crystal & symmetry & case & functional & result \\
\hline
lanthanum yttrium nitride (LaY$_{3}$N$_{4}$) & Cmmm & - & GGA-PBEsol & calculated highest occupied to lowest unoccupied eigenvalue gap 0.054 eV \\
rock-salt SnTe & Fm-3m & In substituting for Sn, 1 in 16 & DFT-LDA & calculated highest occupied to lowest unoccupied eigenvalue gap 0.000 eV \\
Mg-La-Tl-Ga compound Mg$_{3}$La$_{3}$TlGa$_{2}$ & P3 & - & r2SCAN+D3(BJ) & calculated highest occupied to lowest unoccupied eigenvalue gap 0.000 eV \\
Sr6GaN5 & P63/mcm & - & HSE & calculated highest occupied to lowest unoccupied eigenvalue gap 1.193 eV \\
Sc5InN6 & P-3m1 & Mn substituting for Sc (site 3 of 3), 1 in 15 & GGA-PBEsol & calculated highest occupied to lowest unoccupied eigenvalue gap 0.000 eV \\
sodium lead oxide (Na$_{6}$PbO$_{5}$) & I4mm & point defect $\mathrm{Cd_{Na}}$ (4-fold site), Cd doping level: 5.56% & RPBE & calculated highest occupied to lowest unoccupied eigenvalue gap 0.000 eV \\
olivine-type Mn2SiS4 & Pnma & - & GGA-PBE & calculated highest occupied to lowest unoccupied eigenvalue gap 0.000 eV \\
SiGe & P3m1 & Ga substituting for Si (site 3 of 6), 1 in 18 & GFN1-xTB (tight binding) & calculated highest occupied to lowest unoccupied eigenvalue gap 0.000 eV \\
lead tin oxide (PbSnO$_{3}$) & Cmcm & point defect $\mathrm{V_{Sn}}^{×}$, 30-atom supercell & B3LYP & calculated highest occupied to lowest unoccupied eigenvalue gap 1.988 eV \\
InGa3As4 & Amm2 & Hg substituting for In, 1 in 4 & GGA-PBE & calculated highest occupied to lowest unoccupied eigenvalue gap 0.000 eV \\
tungsten molybdenum silicide (WMo$_{2}$Si$_{6}$) & C222 & point defect $\mathrm{Re_{W}}$, 1 of 4 replaced & GGA-PBEsol & calculated highest occupied to lowest unoccupied eigenvalue gap 0.000 eV \\
Ga3Al3As5Sb & P3m1 & neutral As vacancy (site 2 of 5), 36-atom cell & HSE & calculated highest occupied to lowest unoccupied eigenvalue gap 0.017 eV; M$_{tot}$ per cell 0.985 Bohr magnetons; maximum local spin moment 0.074 Bohr magnetons \\